With B2GP-PLYP-D3(BJ)//ωB97X-D3(BJ), we obtain for the gas-phase dissociative ionization e⁻ + VO(OH)2 → V(OH)2⁺ + O + 2 e⁻ (remark: not checked against measurements) a thermochemical threshold at 0 K of 13.85 eV.
Calculations on the reaction O-H* + MoCl5 → O-MoCl4* + HCl on Cu native-oxide surrogate, Cu2O(100) with 5.6 bridging OH per square nanometer (1.43 nm² cell) with r2SCAN+rVV10 (remark: this method missed its lab check on barriers; a lower path may exist; an electron probably moves on adsorption; includes a rearrangement of the surface) yield an activation energy Ea referenced to the adsorbed state of 0.64 eV.
Calculations on MoOCl2(a) → MoOCl(a) + Cl(a) on the Mo(110) facet with rev-vdW-DF2 yield a r(Mo···Cl) of the scissile bond in the transition structure of 2.69 Å, a magnitude of the imaginary vibrational wavenumber at the saddle point, slab kept rigid of 74 1/cm, a Q_ads^TS (Bader, net) of -1.47 e and an E_ZPE(TS) − E_ZPE(IS) of -0.01 eV.
With r2SCAN+rVV10, we obtain for HfCp2Cl2 adsorbed on bare Ru(0001) (coverage 0.99 per nm², reacted: split into HfC10H10Cl (on Ru) and Cl (on Ru), 1 Hf-Cl bond opened) (remark: this method missed its lab check; other products may be lower) a ΔE_ads, reactive, from the gas phase (exothermic < 0) of -2.76 eV.
With ωB97M-V/SMD//B3LYP-D4, we obtain for the aqueous cleavage of the Si-O bond of Si(OH)3-OC2H5 (a cluster model of deposited SiO2) by acid hydrolysis with H3O⁺ (3 further explicit waters, etchant at 1 mol/L, associative path) (remark: this method missed its lab check; the change with temperature is unreliable; probably too high, as the hydronium must stay beside the bond) a ΔG‡ at 80 °C (maximum rise in G from the reactants or any prior minimum) of 79.7 kJ mol⁻¹, a log10 of the per-bond transition state theory rate in s⁻¹ at 80 °C in 1 M etchant of 1.1, a ΔG‡ at 160 °C (maximum rise in G from the reactants or any prior minimum) of 97.2 kJ mol⁻¹ and a log10 of the per-bond transition state theory rate in s⁻¹ at 160 °C in 1 M etchant of 1.2.
Calculations on the reaction Ti(NH2)(Cp)* → Ti(Cp)* + NH2* on N/Ti-terminated TiN(100) with RPBE//rev-vdW-DF2 yield a reaction barrier measured from the adsorbed reactant of 1.56 eV.
Calculations on the gas-phase dissociative electron attachment e⁻ + GeHEt2 → GeEt2 + H⁻ with CCSD(T)//ωB97X-D3(BJ) (remark: not checked against measurements) yield a thermochemical threshold at 0 K of 1.61 eV.
Calculations on anatase TiO2 co-doped with 2 Sc and 1 W on Ti sites per 16 formula units (lowest arrangement found, stress-free, space group C2, the ideal anatase cell's axes a ≤ b) with DFT (PBEsol) (remark: not checked against measurements; functionals give different space groups; includes local shifts around the defects) yield an average a-axis polar displacement of titanium atoms of 0.003 Å, an average Ti polar off-centering along b of 0.003 Å, an average polar displacement of Ti along c of 0.000 Å and an ionic polarization calculated from formal charges of 0.7 μC cm⁻².
With LAK on r2SCAN geometries, we obtain for an O atom (bonded to 1 In and 3 Zn; 2.98 Å from the defect) at an O vacancy (charge 0; the missing O was bonded to 1 In, 1 Ga and 1 Zn; nearest metals Ga at 1.6 Å, Zn at 1.6 Å, In at 2.0 Å, In at 3.5 Å and Ga at 3.6 Å) in amorphous In-Ga-Zn-O (In:Ga:Zn = 2:1:2) (remark: such values missed their lab check; a learned potential made the glass; the sign means little, as η is near 1) a ¹⁷O C_Q of -3.39 MHz.
With rev-vdW-DF2 on r2SCAN+rVV10 geometries, we obtain for the reaction Si-O + HBr → Si-Br + H-O of one molecule with one Si-O bond in p-OSG (SiCOH) with 2 CH3 per 3 Si (cell composition Si27C18O45H54) (at one 1.64 Å bond picked for a low transition state, with the attacked Si bonded to 3 O and 1 C, and the leaving O to 2 Si at an angle of 133° to the bond) (remark: not checked against measurements; the glass is a bond-switching model) a pre-reaction complex (PRC) formation energy from the free gas molecule and the empty glass host of -0.39 eV.
With r2SCAN+rVV10, we obtain for a lone Cu adatom on an Si-doped Cu(100) surface (1/4 of top-layer sites substituted) (remark: not checked against measurements; the added element's arrangement is assumed) a hopping barrier along the easiest diffusion direction of 0.844 eV and an Ea (exchange mechanism, adatom with surface atom) of 0.306 eV.
With transition-state theory on rev-vdW-DF2//r2SCAN+rVV10, we obtain for the reaction O-H* + HfCl4 → O-HfCl3* + HCl at a full inhibitor layer of (3-aminopropyl)triethoxysilane (bound by APTES + H* → SiC7H18NO2* + C2H6O; 1.4 per nm²), less one molecule per cell, on amorphous SiO2 surface bearing 4.1 OH groups per nm² (1.45 nm² cell, gas at 10 Pa) (remark: not checked against measurements; one patch of a glass that a learned potential made; the slab has a lower form; with estimated vibrations) a log10 of the site-normalised net rate (s⁻¹) at 150 °C, parallel reactions not considered of 3.8, a log10 of the site-normalised net rate (s⁻¹) at 250 °C, parallel reactions not considered of 4.1 and a log10 of the site-normalised net rate (s⁻¹) at 350 °C, parallel reactions not considered of 4.1.
With HSE06 hybrid DFT, we obtain for a substitutional Al atom adjacent to a substitutional Au atom in silicon (net spin 1 μB at charge -1 and 0 μB at charge -2) (remark: such values missed their lab check) a structural relaxation energy of the q = -1 state from the atomic positions of the q = -2 state of 0.14 eV, a HR factor, q = -1, starting at the q = -2 geometry of 9.1, a ħω_eff, charge state q = -1, along the -1/-2 configuration coordinate of 15 meV, a structural relaxation energy of the q = -2 state from the atomic positions of the q = -1 state of 0.14 eV, a HR factor, q = -2, starting at the q = -1 geometry of 9.1 and a ħω_eff, charge state q = -2, along the -1/-2 configuration coordinate of 15 meV.
Calculations on Na on the Hf site in monoclinic hafnium oxide (charge -2, spin 1/2, about C1 symmetry) with PBEsol on HSE06 geometries (remark: this charge is never the stable one) yield a net unpaired spin on all hafnium atoms combined of -0.01 electrons, a net unpaired spin on all sodium atoms combined of 0.01 electrons and a net unpaired spin on all oxygen atoms combined of 1.00 electrons.
Calculations on Zn-doped Rh Σ5 (310)[001] symmetric tilt grain boundary (fcc) (one solute atom per 0.91 nm²) with r2SCAN meta-GGA (remark: not checked against measurements) yield a free surface segregation energy E_seg (bulk Rh substitutional reference, most stable site on either fracture surface, exothermic negative) of -0.92 eV.
With r2SCAN meta-GGA, we obtain for an O atom (bonded to 1 Ga and 2 Zn; 3.65 Å from the defect) at interstitial H (charge +1; as a hydroxyl; nearest metals Zn at 2.3 Å, In at 2.5 Å, Zn at 2.8 Å, In at 2.9 Å and Zn at 3.1 Å) in a-InGaZnO4 model prepared by cooling at 270 K/ps (remark: such values missed their lab check; a learned potential made the glass) a ¹⁷O C_Q of 4.85 MHz and an electric-field-gradient (EFG) asymmetry η of 0.86.
Calculations on the wurtzite polymorph of Zn0.67Mg0.33O with Se substituting for 2.08 of every 100 anions (stress-free, one quasi-random Zn32Mg16O47Se cell, single domain) with HSE06 hybrid DFT (remark: not checked against measurements) yield an e33 of 1.33 C/m2, an e31 of -0.57 C/m2, an e15 of -0.42 C/m2 and an e31,f of -1.24 C/m2.
Calculations on W on the Ge site in zinc-blende Ge0.5Si0.5 (space group #216) (ordered model, neutral, 2 unpaired electrons, 1e20 defects/cm³) with r2SCAN + T-matrix and Boltzmann transport (remark: this method missed its lab check; leaves out scattering by the defect's spin or reorientation; the real, disordered material conducts heat much less well) yield a mode-averaged phonon-defect scattering rate at ν = 0.5 THz of 0.042 ns⁻¹, a mode-averaged phonon-defect scattering rate at ν = 1 THz of 0.81 ns⁻¹, a mode-averaged phonon-defect scattering rate at ν = 1.5 THz of 6.7 ns⁻¹, a mode-averaged phonon-defect scattering rate at ν = 2 THz of 92 ns⁻¹, a mode-averaged phonon-defect scattering rate at ν = 3 THz of 100 ns⁻¹ and a mode-averaged phonon-defect scattering rate at ν = 4 THz of 63 ns⁻¹.
With r2SCAN meta-GGA, we obtain for Cr on the Li site in ferroelectric lithium niobate a nearest-neighbour distance dNN of Cr (neighbour: O), charge +2 of 1.98 Å and a displacement of Cr from the lattice site in charge state +2 of 0.18 Å.
Calculations on the gas-phase dissociative electron attachment e⁻ + HfH2Cl → HfHCl + H⁻ with B2GP-PLYP-D3(BJ)//ωB97X-D3(BJ) (remark: not checked against measurements) yield a thermochemical threshold at 0 K of 2.62 eV.
Calculations on an isolated neutral Fe–Hg atom pair (lowest electronic state found, relative to the separate atoms) with scalar-relativistic LDA (remark: not checked against measurements) yield an energy relative to the separated atoms at R = 0.8 Å of 442.0 eV, an energy relative to the separated atoms at R = 0.9 Å of 267.9 eV, an energy relative to the separated atoms at R = 1 Å of 168.4 eV, an energy relative to the separated atoms at R = 1.1 Å of 108.5 eV, an energy relative to the separated atoms at R = 1.2 Å of 70.51 eV and an energy relative to the separated atoms at R = 1.3 Å of 46.20 eV.
Calculations on a vacuum-separated Hf0.5Zr0.5O2 (001) slab containing 6 cation layers and constructed from the monoclinic structure (space group P21/c) (Hf and Zr in alternate planes, in-plane lattice relaxed, with areas as cut, bare) with HSE06 on r2SCAN+rVV10 geometries (remark: not checked against measurements; the film left that phase as it relaxed, and what it became depends on the search; the k-mesh can miss a band edge) yield an ionisation potential averaged over the two faces of 9.09 eV, a mean electron affinity of the two faces of 3.12 eV and a calculated energy gap (counting any surface states) of 5.97 eV.
Calculations on the O knock-on in magnesium oxide (space group #225) (bonded to 6 Mg, 184-atom cell at 0 K, kicked about 3° off [211], 33° from pointing at a bonded neighbour, on a line that passes 1.1 Å from the Mg atom 1.8 Å ahead) with r2SCAN molecular dynamics (remark: the pseudopotentials are a few % off in the closest collision) yield a max. PKA displacement (E_PKA = 67.5 eV) of 3.76 Å and a max. PKA displacement (E_PKA = 74 eV) of 5.54 Å.
With r2SCAN meta-GGA, we obtain for an O atom (bonded to 1 Ga and 2 Zn; 3.11 Å from the defect) at an O vacancy (charge 0; the missing O was bonded to 1 In and 3 Ga; nearest metals Ga at 1.4 Å, Ga at 1.5 Å, Ga at 2.4 Å, In at 2.4 Å and Ga at 3.2 Å) in amorphous In-Ga-Zn-O (In:Ga:Zn = 1:3:2) (remark: not checked against measurements; a learned potential made the glass; with the core hole its sign may differ) an O 1s binding energy shift in the initial-state approximation, relative to the O mean in the pristine film of -0.33 eV and an O 1s BE shift (initial state only, same atom, defective minus pristine) of -0.20 eV.